Task: estimate the HSE06 ΔSCF on r2SCAN geometries result for a H–vacancy defect pair ($\mathrm{H_{i}}$–$\mathrm{V_{Cd}}$) in zincblende CdTe (F-43m) (charge +1, atom: Te with 3 Cd at 2.77 to 2.80 Å, 2.6 Å from the defect) (remark: such values missed their lab check, which had only other elements).
Answer: Te 3d core-level binding energy shift from the defect-free crystal -0.25 eV